Computed values

With r²SCAN+rVV10, we obtain for bismuth-doped Hf0.5Zr0.5O2 in the polar Pca2_1 phase, Bi on 12.5% of cation sites with compensating V_O on 3.12% of O sites (no applied stress, one SQS realization with cell contents Hf14Zr14Bi4O62) a crystallographic density of 8.377 g/cm^3 and an effective polar phonon frequency ω_eff of 282 cm^-1.
Calculations on a sodium substitutional on zirconium in monoclinic Hf1 O4 Zr1 [P2_1] (chemically ordered alloy) with r2SCAN meta-GGA (remark: this charge state isn't settled) yield a Bader charge of the Na atom in charge state +1 of 0.87 e.